Simulation summary

Within one-shot HSE06 on r2SCAN+rVV10 orbitals and geometries, a free-standing (100) slab of cubic (Fm-3m) HfO$_2$ with 4 cation layers (bare) (remark: not checked against measurements; the film left that phase as it relaxed, and what it became depends on the search; the k-mesh can miss a band edge) is found to have an ionization energy averaged over both surfaces of 8.38 eV, an electron affinity averaged over both surfaces of 2.88 eV and a calculated bandgap energy (counting any surface states) of 5.49 eV. Within r2SCAN+rVV10, a free-standing (101) film of 8 cation layers cut from polar orthorhombic (Pca21) ZrO2 (polar axis c, with 5 H2O taken up on each face per 37 Å² cell) (remark: the same calculation in HSE06 missed its lab check; it may have no barrier to the lower form; some molecules are loosely bound and turn easily; sensitive to the arrangement of H; only metastable; the k-mesh can miss a band edge) is found to have an ionization energy from the bulk VBM at the positive polar surface of 4.61 eV and an ionisation potential from the bulk valence band maximum at the negatively polarised face of 8.19 eV. Within r2SCAN+rVV10, a t-Hf$_{0.5}$Zr$_{0.5}$O$_2$ (112) slab in vacuum (P42/nmc, 8 cation layers) (indexed on a 3.6 × 3.6 × 5.2 Å cell, Hf and Zr in alternate planes, with 1 HF taken up on each face per 37 Å² cell) (remark: the same calculation in HSE06 missed its lab check; it may have no barrier to the lower form; sensitive to the arrangement of H; only metastable; the k-mesh can miss a band edge) is found to have an ionization energy from the bulk VBM at the surface with the higher vacuum level of 8.73 eV and a bulk-referenced ionization potential on the side with the lower vacuum level of 8.63 eV.